- amorphous InGaZnO4, O atom (bonded to 1 In, 1 Ga and 1 Zn; to 1 In, 1 Ga and 2 Zn without the defect; 2.57 Å from the defect) at an O vacancy (charge +2; the missing O was bonded to 1 In, 1 Ga and 1 Zn; nearest metals In at 2.1 Å, Zn at 2.2 Å, Ga at 2.4 Å, Zn at 2.9 Å and Zn at 3.0 Å): r2SCAN (remark: not checked against measurements; a learned potential made the glass; without the cell's charged background, about 0.2 eV higher per unit of positive charge; with the core hole its sign may differ) initial-state oxygen 1s core-electron binding energy minus its mean value in the film without defects -0.04 eV, initial-state O 1s core-level binding energy shift relative to the same atom in the defect-free structure 0.12 eV